crystal & symmetry & system & theory & remark & result \\
\hline
DyInCu$_3$Au & R3m, No. 160 & - & HSE06 & - & spin polarization around the Fermi energy -20.93 %; largest local spin magnetic moment μ$_{spin}$ 5.038 μ_B \\
CaMnAlIn2 & P4/mmm & on the lattice of BaMnAlIn2 & rMS-RPBEl & - & spin polarization around the Fermi energy 21.86 % \\
Cs$_2$NaVI$_6$ & P-3m1, No. 164 & +4.5% shear, axes [1-100] and [0001] & PBEsol & - & spin polarization around the Fermi energy 100 %; largest local spin magnetic moment μ$_{spin}$ 1.930 μ_B; energy relative to the unstrained structure 0.444 meV per atom; shear stress 0.078 GPa \\
LaCo2Ga & P63/mmc & on the lattice of LaPd2Ga & PBEsol & - & spin polarization around the Fermi energy -19.93 %; largest local spin magnetic moment μ$_{spin}$ 0.651 μ_B \\
Fe2Pd3Pt2Ni & Pmm2 & - & PBEsol & - & spin polarization around the Fermi energy -38.60 %; largest local spin magnetic moment μ$_{spin}$ 2.914 μ_B \\
Co3Cu2Ni & C2/m & on the lattice of Co3Cu2Al & SOGGA11 & - & spin polarization around the Fermi energy -68.45 %; largest local spin magnetic moment μ$_{spin}$ 1.579 μ_B \\
Na$_2$ScTiS$_4$ & P2/m, No. 10 & - & optPBE-vdW & - & spin polarization around the Fermi energy 87.28 %; largest local spin magnetic moment μ$_{spin}$ 0.753 μ_B \\
V2CoNiSi2 & P-4m2 & - & WC & doubtful & spin polarization around the Fermi energy 18.92 % \\